## Zn4SSeTe2(11-20) slab (P3m1, no. 156), 6.1 Å thick layer
DFT-PBEsol results
ionization potential: 5.6 eV

## η2-AlCu (C2/m)
DFT-PBEsol results
density of states within about 0.4 eV of the Fermi level: 0.198 states/eV per atom

## HfTiN(100) slab (Cmmm, no. 65), 10.4 Å thick layer
DFT-PBEsol results
work function: 3.7 eV

## Na3HF2(100) slab (C2/m, no. 12), 15.1 Å thick layer
PET-OMat-S (machine-learned potential) results
surface energy: 0.5 J/m2

## PbSi4C5 (R3m), B substituting for C (site 3 of 5), 1 in 15
DFT-PBE results
lattice constant a: 3.211 Å
lattice constant c: 40.43 Å
mean distance from the doped site to its nearest neighbour: 1.939 Å
change in volume per atom: 0.609 %

## AgSe (F-43m), (110) surface, 10.5 Å film
DFT-PBE results
mean distance to the nearest neighbour: 2.543 Å
distance between the film's outermost nuclei: 8.871 Å
shortest distance between two atoms: 2.523 Å

## Sn3ZnO4, sheet
HSE06@PBE results
remark: doubtful
electron affinity: 2.1 eV

## ZrGeSi4N8 (Pm, no. 6)
GFN1-xTB (tight binding) results
shear modulus (Hill average): 48.84 GPa
Young's modulus (Hill average): 129.8 GPa
highest zone-centre vibration of the computed cell: 996.5 cm⁻¹
Poisson's ratio (Hill average): 0.329
longitudinal speed of sound in a polycrystal: 7.050 km/s
transverse speed of sound in a polycrystal: 3.562 km/s

## rock-salt calcium selenide
PET-MAD-S 1.6 (machine-learned potential) results
volume: 26 Å³/atom

## GeGa2Te4 (R3m, no. 160), 2D slab, layer count 1
DFT-r2SCAN results
remark: doubtful
work function: 4.9 eV

## Mg5ZnO6 (P2/m), Cu substituting for Zn, 1 in 4
DFT-PBE results
substitution energy: 2.1 eV

## TaFe3 (Fm-3m, no. 225)
DFT-PBEsol results
bulk modulus: 241 GPa